Computed values

[optB88-vdW] trigonal ordered PtS1.5Te0.5 (space group P3m1): volume = 20.5 Å³/atom
[GGA-PBEsol] SrPtH4 (space group Immm): volume = 11.8 Å³/atom